Calculated properties

When LiInMo$_3$O$_8$ (P3m1, No. 156) is calculated with r2SCAN+U (remark: signs depend on the cell's orientation), the piezoelectric strain coefficient (d15) is -6.7 pC/N, the piezoelectric strain coefficient (d22) is 1.0 pC/N, the piezoelectric strain coefficient (d31) is -0.7 pC/N and the piezoelectric strain coefficient (d33) is 0.3 pC/N. We ran r²SCAN on Bi$_4$Ti$_3$O$_{12}$ (Cc, No. 9) (remark: signs depend on the cell's orientation) and found that its piezoelectric strain coefficient (d31) is -9.9 pC/N, its piezoelectric strain coefficient (d32) is 20.6 pC/N, its piezoelectric strain coefficient (d33) is 36.2 pC/N and its piezoelectric strain coefficient (d35) is -9.9 pC/N.